Within r2SCAN, LaMgPd (Pnma) is found to have a principal EFG component Vzz at the La site of 6.38 ×10²¹ V/m², an asymmetry parameter η of the La EFG tensor of 0.91, a magnitude of CQ(La) of 31.8 MHz, a maximum lanthanum nuclear quadrupole resonance (NQR) frequency of 6.20 MHz, a principal EFG component Vzz at the Mg site of -0.28 ×10²¹ V/m² and an asymmetry parameter η of the Mg EFG tensor of 0.36. Within r2SCAN, CrSi2-type tantalum digermanide is found to have a principal EFG component Vzz at the Ta site of 5.16 ×10²¹ V/m², an asymmetry parameter η of the Ta EFG tensor of 0.64, a magnitude of CQ(Ta) of 396 MHz, a maximum tantalum nuclear quadrupole resonance (NQR) frequency of 81.1 MHz, a principal EFG component Vzz at the Ge site of -9.37 ×10²¹ V/m² and an asymmetry parameter η of the Ge EFG tensor of 0.63. Within r2SCAN, LiNiGa (P63/mmc) is found to have a magnitude of CQ(Ni) of 9.42 MHz, a maximum nickel nuclear quadrupole resonance (NQR) frequency of 4.71 MHz, a principal EFG component Vzz at the Ga site of 1.57 ×10²¹ V/m², an asymmetry parameter η of the Ga EFG tensor of 0.00, a magnitude of CQ(Ga) of 6.49 MHz and a maximum gallium nuclear quadrupole resonance (NQR) frequency of 3.25 MHz. Within r2SCAN, ScZr2Au6 (C2/m) is found to have a minimum scandium–gold bond distance d_min of 2.87 angstrom, a nearest-neighbour Au–Au distance of 2.88 angstrom and a minimum zirconium–gold bond distance d_min of 2.88 angstrom.